{"compound": "D0a NbNi3", "system": "(001) facet, 9.0 Å thick film", "method": "PBEsol", "surface energy [J/m2]": 2.75}
{"compound": "hexagonal Ag3ZnIn3", "space_group": "P6_3/mmc, #194", "system": "(0001) facet, 11.1 Å thick film", "method": "PET-OMAD-S (machine-learned potential)", "surface energy [J/m2]": 0.80}
{"compound": "cubic NbMo", "space_group": "Fd-3m, #227", "system": "(311) facet, 7.7 Å thick film", "method": "r2SCAN", "surface energy [J/m2]": 3.09}
{"compound": "rhombohedral ordered In0.25Ga0.75As0.25Sb0.75", "space_group": "R3m, #160", "system": "(11-20) facet, 8.6 Å thick film", "method": "LDA", "remark": "doubtful: it includes the strain energy of another functional's geometry", "surface energy [J/m2]": 0.57}
{"compound": "tetragonal NbAuAl", "space_group": "I4mm, #107", "system": "(110) facet, 8.4 Å thick film", "method": "PBEsol", "surface energy [J/m2]": 1.70}
{"compound": "trigonal ordered Sr0.5Ca0.5ZnSi", "space_group": "P-3m1, #164", "system": "(11-20) facet, 4.2 Å thick film", "method": "PBEsol", "surface energy [J/m2]": 1.02}
{"compound": "Sc2MoGa5", "space_group": "I4mm", "system": "(100) surface, 15.3 Å film", "method": "HSE03", "remark": "doubtful: it includes the strain energy of another functional's geometry", "surface energy [J/m2]": 1.31}
{"compound": "LaRuCo2", "space_group": "R3m", "system": "(11-20) surface, 6.2 Å film", "method": "r2SCAN", "surface energy [J/m2]": 1.62}
{"compound": "LiBiF4", "space_group": "I41/a", "system": "(101) surface, 9.6 Å film", "method": "SCAN+rVV10", "remark": "doubtful: it includes the strain energy of another functional's geometry", "surface energy [J/m2]": 0.74}
{"compound": "hexagonal Ti4InC2P", "space_group": "P-6m2, #187", "system": "(11-20) facet, 6.2 Å thick film", "method": "PET-OMat-S (machine-learned potential)", "surface energy [J/m2]": 2.12}
{"compound": "tetragonal Ti2Ta5", "space_group": "I4/mmm, #139", "system": "(100) facet, 4.9 Å thick film", "method": "EAM (force field)", "surface energy [J/m2]": 2.07}
{"compound": "monoclinic Tl2Cu2HfSe4", "space_group": "C2/m, #12", "system": "(010) facet, 3.8 Å thick film", "method": "PET-OMAD-S (machine-learned potential)", "surface energy [J/m2]": 0.33}
{"compound": "hexagonal FrScSe2", "space_group": "P6_3/mmc, #194", "system": "(11-20) facet, 6.0 Å thick film", "method": "r2SCAN+D3(BJ)+SOC", "remark": "doubtful: it includes the strain energy of another functional's geometry", "surface energy [J/m2]": 0.56}
{"compound": "PbGe2F6", "space_group": "C2/m", "system": "(010) surface, 6.9 Å film", "method": "r2SCAN", "remark": "doubtful: the cells may differ in a second way, such as a distortion that only some of them made, so their differences needn't come from the stated change", "surface energy [J/m2]": 0.02}
{"compound": "monoclinic Sc4SbBi3", "space_group": "P2/c, #13", "system": "(010) facet, 8.3 Å thick film", "method": "HISS", "remark": "doubtful: it includes the strain energy of another functional's geometry", "surface energy [J/m2]": 0.99}
{"compound": "InGa3BP5", "space_group": "R3m", "system": "(11-20) surface, 5.7 Å film", "method": "HISS", "remark": "doubtful: it includes the strain energy of another functional's geometry", "surface energy [J/m2]": 0.71}
{"compound": "tetragonal Sr2TiO3F2", "space_group": "P4/nmm, #129", "system": "(100) facet, 5.6 Å thick film", "method": "HSE12s", "remark": "doubtful: it includes the strain energy of another functional's geometry", "surface energy [J/m2]": 0.79}
{"compound": "LaBi3", "space_group": "I4/mmm", "system": "(100) surface, 11.8 Å film", "method": "PBEsol", "surface energy [J/m2]": 0.63}
{"compound": "monoclinic RuPS", "space_group": "P2_1/c, #14", "system": "(001) facet, 5.4 Å thick film", "method": "r2SCAN", "remark": "doubtful: it includes the strain energy of another functional's geometry", "surface energy [J/m2]": 0.99}
{"compound": "monoclinic ordered Hf0.5Ti0.5Ni", "space_group": "P2_1/m, #11", "system": "(100) facet, 14.2 Å thick film", "method": "PBEsol", "surface energy [J/m2]": 1.90}
{"compound": "BaMgSi", "space_group": "Pnma", "system": "(010) surface, 11.9 Å film", "method": "MACE-MPA-0 (machine-learned potential)", "surface energy [J/m2]": 0.68}
{"compound": "orthorhombic ordered CdS0.6Te0.4", "space_group": "Imm2, #44", "system": "(100) facet, 4.3 Å thick film", "method": "HISS", "remark": "doubtful: it includes the strain energy of another functional's geometry", "surface energy [J/m2]": 0.27}
{"compound": "orthorhombic ordered Cd0.2Hg0.8S0.2Te0.8", "space_group": "Imm2, #44", "system": "(100) facet, 9.0 Å thick film", "method": "r2SCAN", "surface energy [J/m2]": 0.17}
{"compound": "CrCu8", "space_group": "I4/mmm", "system": "(001) surface, 7.3 Å film", "method": "HSEsol", "remark": "doubtful: it includes the strain energy of another functional's geometry", "surface energy [J/m2]": 1.59}
{"compound": "tetragonal PtAg8", "space_group": "I4/mmm, #139", "system": "(001) facet, 8.0 Å thick film", "method": "r2SCAN", "surface energy [J/m2]": 1.13}
{"compound": "tetragonal Ta2TiO6", "space_group": "P4_2/mnm, #136", "system": "(001) facet, 17.8 Å thick film", "method": "r2SCAN", "surface energy [J/m2]": 1.57}
{"compound": "cubic AgAl", "space_group": "Fd-3m, #227", "system": "(001) facet, 8.0 Å thick film", "method": "EAM (force field)", "surface energy [J/m2]": 1.01}
{"compound": "Fe5Sn", "space_group": "P-3m1", "system": "(10-10) surface, 14.2 Å film", "method": "HISS", "remark": "doubtful: it includes the strain energy of another functional's geometry", "surface energy [J/m2]": 1.77}
{"compound": "monoclinic Ag4Zn2Ga5", "space_group": "C2/m, #12", "system": "(110) facet, 8.7 Å thick film", "method": "MS-PBEl", "remark": "doubtful: it includes the strain energy of another functional's geometry", "surface energy [J/m2]": 0.65}
{"compound": "tetragonal YPt3As", "space_group": "I4mm, #107", "system": "(100) facet, 6.0 Å thick film", "method": "r2SCAN+SOC", "surface energy [J/m2]": 1.52}
{"compound": "Pt2NiAgAl6", "space_group": "P3m1", "system": "(11-20) surface, 6.3 Å film", "method": "PET-OMat-S (machine-learned potential)", "surface energy [J/m2]": 1.22}
{"compound": "CdHg4Te5", "space_group": "I-4m2", "system": "(100) surface, 9.2 Å film", "method": "LDA", "remark": "doubtful: it includes the strain energy of another functional's geometry", "surface energy [J/m2]": 0.28}